Crystal  Case  Functional  Shortest distance from the molecule's N to the surface's Ru [Å]  Shortest distance from the molecule's Ti to the surface's Ru [Å]  h(Ti) of the precursor above the uppermost heavy atom of the unperturbed layer [Å]  Bader charge of the adsorbate [e]
Ru(0001) (clean surface)  tetrakis(dimethylamido)titanium adsorbed on a full inhibitor layer of (dimethylamino)trimethylsilane (bound by SiMe3(NMe2) → SiC5H14N* + ½ H2; 1.9 per nm²), less one molecule per cell,, lateral cell area: 1.57 nm²  r²SCAN+rVV10  2.18  2.72  -2.2  -0.13